DFT results

Formula & Space group & Theory & Result & expt. \\
\hline
Zr3Ti2Pt3 & P63/mcm & DFT-r2SCAN & crystallographic density D_x 10.76 g cm⁻³; cohesive energy E_c 6.40 eV per atom; DOS at E_F 0.695 per eV per atom & - \\
MoB₂ & I4₁/amd, No. 141 & DFT-r2SCAN & crystallographic density D_x 7.51 g cm⁻³; decomposition energy ΔE_d (compound minus competing phases) 171 meV/atom; cohesive energy E_c 6.28 eV per atom; DOS at E_F 0.40 per eV per atom & MoB2 (phase not stated): density 7.8 g/cm³, cohesive energy 446.1 kcal/mol (derived from formation enthalpy at 298 K) \\
C15 PrFe2 & Fd-3m & DFT-r2SCAN & crystallographic density D_x 7.84 g cm⁻³; decomposition energy ΔE_d (compound minus competing phases) 216 meV/atom; DOS at E_F 0.92 per eV per atom & - \\
NaBi3S4 & C2/m & r2SCAN+rVV10 & crystallographic density D_x 6.65 g cm⁻³; decomposition energy ΔE_d (compound minus competing phases) 157 meV/atom; cohesive energy E_c 3.11 eV per atom; DOS at E_F 0.37 per eV per atom & - \\
VHfTe & P4/nmm, No. 129 & DFT-r2SCAN & crystallographic density D_x 8.63 g cm⁻³; decomposition energy ΔE_d (compound minus competing phases) 94 meV/atom; cohesive energy E_c 4.88 eV per atom; DOS at E_F 0.32 per eV per atom & - \\
MgSn3 & Pm-3m & DFT-r2SCAN & crystallographic density D_x 6.19 g cm⁻³; decomposition energy ΔE_d (compound minus competing phases) 183 meV/atom; cohesive energy E_c 2.76 eV per atom; DOS at E_F 0.34 per eV per atom & - \\
Y₁₃Li₃O₁₀N₆ & R3m, No. 160 & DFT-r2SCAN & crystallographic density D_x 5.31 g cm⁻³; decomposition energy ΔE_d (compound minus competing phases) 88 meV/atom; cohesive energy E_c 6.29 eV per atom; DOS at E_F 0.12 per eV per atom & - \\
A15 GaNb₃ & - & DFT-r2SCAN & crystallographic density D_x 8.40 g cm⁻³; decomposition energy ΔE_d (compound minus competing phases) 45 meV/atom; cohesive energy E_c 5.77 eV per atom; DOS at E_F 1.55 per eV per atom & - \\